Calculations on bromine nitrate in P2$_{1}$2$_{1}$2$_{1}$, #19 with HSE06 yield a calculated band gap of 3.66 eV.

Calculations on ordered BaAg$_{2}$Sb$_{0.5}$As$_{1.5}$ in P-4m2, #115 with r2SCAN yield a real part of the dielectric function at 633 nm of 8.8 and an ε″(633 nm) of 4.5.

With r2SCAN, we obtain for the 121Sb Mössbauer spectrum of PrMo$_{2}$SbO$_{9}$ in C2/c, #15 an isomer shift at Sb nuclei (InSb standard) of -3.77 mm/s, an eQV_zz(Sb) of 17.60 mm/s, an EFG V$_{zz}$ (Sb) of -40.1 ×10²¹ V/m² and a quadrupole asymmetry parameter for antimony of 0.04.

With r2SCAN, we obtain for CoNi$_{6}$Al in P4/mmm, #123 a cobalt 3d density of states at the Fermi energy per eV per cobalt atom of 0.91, a nickel 3d density of states at the Fermi energy per eV per nickel atom of 0.63 and an aluminum 3p density of states at the Fermi energy per eV per aluminum atom of 0.19.

With r2SCAN+rVV10 shifted to the HSE06 gap, we obtain for C$_{9}$H$_{6}$Br$_{2}$Cl$_{2}$N$_{4}$O$_{2}$ in P-1, #2 a RI at 589 nm (43° from the c axis) of 1.37, a RI at 589 nm (47° from the c axis) of 2.06 and a refractive index at 589 nm in a direction 37° from the a axis of 2.36.

Calculations on C$_{5}$H$_{9}$N$_{2}$O$_{4}$P in P2$_{1}$, #4 with HSE06 yield a calculated band gap of 4.08 eV.

Calculations on Rb$_{3}$As$_{2}$Cl$_{9}$ in P-3m1, #164 with r2SCAN+rVV10 yield a Rb 4p orbital occupancy per atom of 6.0, a barycentre of the filled part of the Rb 4p band referenced to the valence band edge E$_{v}$ of -9.89 eV, an As 4s orbital occupancy per atom of 1.9, a barycentre of the filled part of the As 4s band referenced to the valence band edge E$_{v}$ of -9.62 eV, an As 4p orbital occupancy per atom of 2.3 and a Cl 3p orbital occupancy per atom of 5.5.

With r2SCAN, we obtain for Au6Ga2Ge in C2/m a magnitude of C$_{Q}$(Ge) of 25.8 MHz and a highest ν$_{NQR}$(Ge) of 4.21 MHz.

With r2SCAN, we obtain for Ca$_{3}$LaGa$_{4}$ in P4/mmm, #123 a Ga 4p orbital occupancy per atom of 2.5 and an occupied Ga 4p band centre relative to E$_{F}$ of -1.54 eV.

With r2SCAN shifted to the HSE06 gap + spin-orbit coupling, we obtain for Cs$_{3}$InBi$_{2}$ in Ibam, #72 a refractive index along the a axis at 589 nm of 3.21, a real part of the refractive index for E ∥ b at 589 nm of 2.75 and a real part of the refractive index for E ∥ c at 589 nm of 3.17.

Calculations on η-Nb$_{3}$Cr$_{3}$C with r2SCAN yield a real part of the dielectric function at 633 nm of 3.4 and an ε″(633 nm) of 37.

Calculations on Zn$_{2}$MnSe$_{3}$ in Cc, #9 with r2SCAN yield a pressure coefficient of the band gap dE_g/dP of 61.3 meV/GPa, a calculated hydrostatic deformation potential of the gap (dE_g/dlnV) of -3.72 eV, a calculated direct band gap deformation potential ∂E$_{g}$,dir/∂ln V of -3.72 eV, a d ln M/d ln V of 0.13 and a bulk modulus of 60.7 GPa.

Calculations on Cs4Hg2ZnBi2 in C2/m with r2SCAN+rVV10 yield a Cs 5p orbital occupancy per atom of 6.0, a barycentre of the filled part of the Cs 5p band referenced to the valence band edge E$_{v}$ of -9.63 eV, a Hg 5d orbital occupancy per atom of 10, a barycentre of the filled part of the Hg 5d band referenced to the valence band edge E$_{v}$ of -6.91 eV, a Zn 3d orbital occupancy per atom of 10 and a barycentre of the filled part of the Zn 3d band referenced to the valence band edge E$_{v}$ of -7.18 eV.

With r2SCAN, we obtain for Ta$_{4}$Ni$_{2}$C in Fd-3m, #227 an imaginary part of the interband dielectric function at 0.5 eV of 67, an imaginary part of the interband dielectric function at 0.75 eV of 44, an imaginary part of the interband dielectric function at 1 eV of 34, an imaginary part of the interband dielectric function at 1.25 eV of 26, an imaginary part of the interband dielectric function at 1.5 eV of 23 and an imaginary part of the interband dielectric function at 2 eV of 23.

Calculations on Nd$_{3}$Ru$_{2}$Ge$_{2}$ in Pbcm, #57 with r2SCAN yield a shortest Ru–Ge bond length of 2.55 Å and a shortest Nd–Ru bond length of 2.87 Å.

Calculations on Sc$_{4}$GaSiN$_{2}$ in P-6m2, #187 with r2SCAN yield an avg. Bader vol. (Sc) of 10.3 Å3, an avg. Bader vol. (Ga) of 27.1 Å3, an avg. Bader vol. (Si) of 25.5 Å3 and an avg. Bader vol. (N) of 14.5 Å3.

With r2SCAN, we obtain for Au2(Se2O5)(SeO3)2 in C2/c a conduction-band effective mass of 2.30 m0.

With r2SCAN, we obtain for CoNi in I4$_{1}$/amd, #141 an imaginary part of the interband dielectric function at 0.5 eV of 48, an imaginary part of the interband dielectric function at 0.75 eV of 32, an imaginary part of the interband dielectric function at 1 eV of 36, an imaginary part of the interband dielectric function at 1.25 eV of 30, an imaginary part of the interband dielectric function at 1.5 eV of 27 and an imaginary part of the interband dielectric function at 2 eV of 23.

With r2SCAN+rVV10, we obtain for RaCuCmS$_{3}$ in Cmcm, #63 a volume of 24.3 A^3/atom.

Calculations on HfRu2Zn in P4/mmm with r2SCAN yield a ħω_p (intraband, unscreened) of 5.68 eV, a smallest eigenvalue of the unscreened plasma frequency tensor of 5.36 eV, an energy of the lowest-lying plasmon of 13.38 eV, an absorptance averaged over the solar spectrum in the opaque limit of 43 %, a visible light transmission (VLT) through a 10 nm film of 29 % and a hyperbolic bandwidth of 0.00 eV.

With r2SCAN, we obtain for LaMgZn2 in Fm-3m a N(E$_{F}$) of 0.39 per eV per atom.

With r2SCAN, we obtain for the 121Sb Mössbauer spectrum of Y$_{2}$Zr$_{2}$GaSb in I4mm, #107 an isomer shift at Sb nuclei (InSb standard) of 1.98 mm/s, an eQV_zz(Sb) of -0.70 mm/s, an EFG V$_{zz}$ (Sb) of 1.60 ×10²¹ V/m² and a quadrupole asymmetry parameter for antimony of 0.00.

Calculations on Ti$_{2}$Ta$_{3}$Ru in P6$_{3}$/mmc, #194 with r2SCAN yield a σ$_{abs}$/V for a small spherical nanoparticle in water at λ = 400–700 nm of 12 μm²/μm³ and a σ$_{abs}$/V for a small spherical nanoparticle in water at λ = 700–1350 nm of 2.8 μm²/μm³.

Calculations on Cs$_{2}$TeBr$_{2}$F$_{4}$ in I4/mmm, #139 with r2SCAN+rVV10 yield a conduction-band effective mass of 0.79 m0.